| crystal | theory | remark | result |
|---|---|---|---|
| InP–CdMgS (62.5% Cd) heterointerface (substrate: InP(110)) | HSE06 with spin–orbit coupling | - | Ev(first layer) - Ev(second layer) 1.218 eV; calculated band gap Eg of the first layer 1.384 eV; calculated band gap Eg of the second layer 2.687 eV |
| ZnSe/GaAs0.625P0.375 on Ge(110) | HSE06 with spin–orbit coupling | this method failed a lab check: barrier for electrons | Ec(second layer) - Ec(first layer) 0.059 eV |